MgV5O12 (space group P1)
functional: r²SCAN+U
magnetic moment: 0.17 μB/atom

Zr₆NiS₂ (space group #189)
functional: DFT-r2SCAN
states at the Fermi level: 0.52 per eV per atom

SrCaBiF2 (space group I4mm)
functional: DFT-r2SCAN
plasma frequency: 4.61 eV
rms Fermi velocity: 11.7 ×10⁵ m/s
resistivity times mean free path: 27.1 ×10⁻¹⁶ Ω m²
lowest plasma frequency: 0.12 eV
highest plasma frequency: 5.64 eV
resistivity times mean free path along best axis: 18.1 ×10⁻¹⁶ Ω m²

SrCuZn(PO₄)₂ (space group #2)
functional: DFT-r2SCAN
elastic constant (C11): 167 GPa
elastic constant (C12): 78.2 GPa
elastic constant (C13): 63.0 GPa
elastic constant (C22): 152 GPa
elastic constant (C23): 66.1 GPa
elastic constant (C33): 151 GPa

Mn3O4 (space group I41/a)
functional: r²SCAN+U shifted to the HSE06 gap
onset of direct absorption at 1 per μm: 2.99 eV
calculated onset above band gap: 0.12 eV
onset of direct absorption at 10 per μm: 3.17 eV
direct absorption at 589 nm: 0.00 per μm
efficiency of an ideal solar cell 0.5 μm thick by direct absorption: 4.5 %

C₆H₁₂CuN₆O₁₀ (space group #2)
functional: r²SCAN+U+rVV10
mean Bader basin volume (Cu): 9.0 Å³
mean Bader basin volume (C): 6.1 Å³
mean Bader basin volume (O): 14.8 Å³
mean Bader basin volume (N): 12.7 Å³
mean Bader basin volume (H): 3.5 Å³

MgCu5 (space group R32)
functional: DFT-r2SCAN
plasma frequency: 7.39 eV
rms Fermi velocity: 9.39 ×10⁵ m/s
resistivity times mean free path: 8.90 ×10⁻¹⁶ Ω m²
lowest plasma frequency: 7.13 eV
highest plasma frequency: 7.88 eV
resistivity times mean free path along best axis: 8.19 ×10⁻¹⁶ Ω m²

PbCH₅SBr₃ (space group #6)
functional: DFT-r2SCAN
field gradient Vzz (Pb): 8.24 ×10²¹ V/m²
field gradient's asymmetry (Pb): 0.69
field gradient Vzz (C): 3.86 ×10²¹ V/m²
field gradient's asymmetry (C): 0.08
field gradient Vzz (S): -15.6 ×10²¹ V/m²
field gradient's asymmetry (S): 0.17